DFT results

Within r2SCAN, monoclinic La2CuSi2 (lanthanum copper silicide) (C2/m, no. 12) is found to have a nearest-neighbour spacing d(Si–Si) of 2.40 Å, a nearest-neighbour Cu–Si distance of 2.43 Å, a nearest-neighbour La–Si distance of 3.10 Å and a nearest-neighbour La–Cu distance of 3.12 Å.
ScNb6Cl18 (R-3) was studied in r2SCAN+rVV10, where its nearest-neighbour Nb–Cl distance equals 2.43 Å and its nearest-neighbour Sc–Cl distance equals 2.50 Å.